Computed values

| Crystal | System | Functional | Remark | Hole optical effective mass [m₀] | Unscreened plasma frequency [eV] |
|---|---|---|---|---|---|
| MoTe2 (2H polytype, P63/mmc) containing 4.1×10²⁰ V atoms per cm³ on 3.12% of its Mo lattice sites | bulk layered crystal, periodic array of neutral dopants, at the undoped r2SCAN+rVV10 lattice, no spin-orbit coupling | r2SCAN on r2SCAN+rVV10 geometries | the same calculation in HSE06 missed its lab check; the mass is rough, as the band is strongly mixed; the sampled k-points may miss some valleys | 1.37 | 0.639 |